[DD-r2SCAN] aluminum nitride, H interstitial (H_i), overall spin moment 0 μB when the defect charge is +1, 1 μB when it is 0, metastable arrangement when it is 0 (remark: one charge is never the lowest (negative U); such barriers missed their lab check, and real ones can be far lower): classical capture barrier from the configuration-coordinate curves (hole capture at charge 0) = 2.37 eV
[HSE06] β-silicon nitride, H interstitial (H_i), overall spin moment 1 μB when the defect charge is 0, 0 μB when it is -1, metastable arrangement when it is 0 (remark: one charge is never the lowest (negative U); such barriers missed their lab check, and real ones can be far lower): classical capture barrier from the configuration-coordinate curves (electron capture at charge 0) = 0.75 eV, Marcus capture barrier (electron capture at charge 0) = 0.77 eV, Marcus capture barrier (hole capture at charge -1) = 0.02 eV